{"formula": "Li2CuVS4", "sg": "No. 121", "xc": "r²SCAN", "volume [Å³ per atom]": 19.3}